Crystal, Space group, Case, Method, Result
CdY4Zn2Al, R-3m, -, DFT (PBEsol), density of states within about 0.2 eV of the Fermi level 0.910 states/eV per atom; shear modulus (Hill average) 35.91 GPa; Young's modulus (Hill average) 91.18 GPa; elastic constant C11 125.1 GPa; elastic constant C12 41.49 GPa; elastic constant C13 30.39 GPa
MoPAs, Cmc2_1, -2.25% biaxial (001) strain at constant perpendicular cell length, DFT (r2SCAN), "density of states within about 0.2 eV of the Fermi level 0.146 states/eV per atom; energy relative to the unstrained cell 21.69 meV/atom; mean in-plane stress, positive in tension -10.29 GPa"
MgTaRh2, P4/mmm, -, TPSS, density of states within about 0.2 eV of the Fermi level 0.756 states/eV per atom; mean Fermi velocity 3.741 10⁵ m/s
TiIrAs, P-62m, -, DFT (LDA), density of states within about 0.2 eV of the Fermi level 0.825 states/eV per atom